orthorhombic Mg₃CdN₂I₂ [#35]; PET-OMat-S (machine-learned potential); lowest optical phonon frequency at Γ (imaginary shown as negative) 61.95 cm-1
Zr2InC MAX phase [P63/mmc], -2% uniaxial strain along [0001]; WC; electronic density of states near the Fermi level (within about 0.2 eV) 0.302 states/eV per atom
trigonal CoNi₅O₆ [#164], biaxially strained by -1.2% in the (0001) plane; AM05; volume per atom 8.7 Å³ per atom
trigonal ordered In₀.₅Ga₀.₅N [#156], biaxially strained by -1% in the (10-10) plane; PBEsol; me* 0.06 m0
trigonal In₅GaP₆ [#156], +0.75% uniaxial strain parallel to [0001]; PBEsol; hole eff. mass (directional harmonic avg.) 0.122 m0; ΔE vs. the undeformed cell 0.480 meV atom⁻¹; uniaxial stress σ (positive in tension) 0.855 GPa
NiAs-type TiS, biaxially strained by +2.25% in the (0001) plane; PBEsol; lowest optical phonon frequency at Γ (imaginary shown as negative) 248.3 cm-1
CuAu-I-type PtMn, at 10 GPa, relaxed from the Cmmm structure; LAK; electronic density of states near the Fermi level (within about 0.2 eV) 0.250 states/eV per atom; spin polarisation of the electronic states near the Fermi level 2.52 %; maximum atom-resolved spin moment 3.988 μ_B [expt.: PtMn (P4/mmm) at ambient pressure: ordered moment = 4.3 μB (for Mn, atomically ordered)]
C11b WSi₂, -3.6% [001] uniaxial strain, lateral dimensions fixed; PBE; lowest optical phonon frequency at Γ (imaginary shown as negative) 263.3 cm-1